Calculated properties

ZrTa$_5$Mo$_6$ (Immm, #71) by DFT (PBEsol) -> Debye characteristic temperature from elastic data 303.7 K
Sc$_6$ZnAl$_5$ (Cmmm, #65), $\mathrm{N_{i}}^{×}$ defect, 36-site supercell, all Δμ = 0 relative to the elemental phases by PET-MAD-S 1.6 (machine-learned potential) -> formation energy -2.77 eV
LaNbPO (P4/nmm, #129) by HSE06 hybrid DFT -> mean density of states in a window of roughly ±0.4 eV centred on E$_F$ 0.309 states/eV per atom
MgCd$_2$O$_3$ (Cmc2$_1$, #36), $\mathrm{Ag_{Cd}}$ defect, 1 of 12 replaced by HLE16 -> cell spin magnetic moment 1 μ_B, maximum local spin moment 0.274 μ_B